Within DFT-r2SCAN, Pt at a substitutional site ($\mathrm{Pt_{V}}$) in bcc V (Pt doping level: 6.25%) is found to have a lattice parameter a of 2.984 Å, an average nearest-neighbor distance at the 8-coordinate dopant site of 2.624 Å and a change in average atomic volume of 0.041 %.
The (001) face of V$_{4}$Rh (C2/m) (slab thickness = 7.9 Å) was studied in DFT-r2SCAN, where its workfunction equals 3.91 eV.
Within DFT-r2SCAN, the (010) face of AuAsTe$_{4}$ (C2/m) (slab thickness = 4.2 Å) (remark: doubtful) is found to have an electronic DOS in a window of about ±0.2 eV centered on the Fermi energy of 0.580 states/eV per atom.
Within DFT-PBEsol, the (10-10) surface of V2CrB6 (P6/mmm) (13.3 Å film) is found to have a surface energy per unit area of 3.43 J/m².
Pd$_{2}$AuCuSn$_{4}$ (P$\bar{3}$m1) was studied in DFT-HSE06, where its calculated energy band gap equals 0.00 eV.
Within HSE06+D3, a nanosheet of BaSeS (Cmcm) (3-layer slab) is found to have an ionisation energy of 5.11 eV.
The (001) face of Ca$_{3}$Ni$_{4}$In$_{4}$ (I$\bar{4}$3m) (slab thickness = 11.5 Å) was studied in DFT-r2SCAN, where its surface energy per unit area equals 1.18 J/m².
The (110) face of bcc Fe (Im$\bar{3}$m) (slab thickness = 11.8 Å) was studied in DFT (LDA), where its workfunction equals 5.26 eV. Experiment gives the (110) surface of Fe (Im-3m) a work function of 5.05 eV (bcc, single crystal, (110) face).
Within DFT-HSE06, substitutional Sb on the S site (SbS) (next to 1 Cu and 3 Ti) in Cu$_{2}$Ti$_{3}$CrS$_{8}$ (R$\bar{3}$m) (1 in every 16 substituted) (remark: not the ground state; doubtful) is found to have a degree of spin polarisation around E$_{F}$ of 40.98 % and a net magnetic moment of the simulation cell (spin only) of 6.842 Bohr magnetons.
The (100) face of ordered In$_{0.6}$Ga$_{0.4}$P (Imm2) (slab thickness = 8.0 Å) was studied in HSEsol (remark: doubtful: it includes the strain energy of another functional's geometry), where its surface energy per unit area equals 0.78 J/m².
Within DFT-HSE06, Pb$_{6}$S$_{4}$SeTe (Cm) is found to have a calculated largest eigenvalue gap in the neighborhood of the Fermi level of 1.354 eV and a calculated gap between the highest occupied and lowest unoccupied levels of 1.354 eV.
Within r2SCAN+D3(BJ), the (110) face of CdCN$_{2}$ (I$\bar{4}$2d) (slab thickness = 10.3 Å) is found to have an ionisation energy of 6.14 eV.